- ZrN on 1.8 nm HfO2 and 0.7 nm SiO2, cap plane with 1 Zr, oxygen plane with 3 N, contact plane with 4 Ti, second plane with 2 C: LDA threshold voltage -0.0685 V, gate effective work function 4.14 eV, interface separation work (W_sep) 8.74 J/m2
- TiC/HfO2 (2.1 nm)/SiO2 (0.5 nm) gate stack with 3 vacancies in the oxygen plane and 4 in the contact plane: r2SCAN threshold voltage 0.847 V, log₁₀ of the gate current density J_g -8.96 A/cm², gate effective work function 5.05 eV
- TiN/2.1 nm HfO2/0.5 nm SiO2 gate stack (cap plane: 1 Al + 2 Zr, O-plane vacancies: 3, contact-plane vacancies: 4, 2nd plane: 1 C): drift-diffusion with the PBEsol/HSE06 barrier threshold voltage 0.616 V, channel charge per unit area 1.43 10¹²/cm²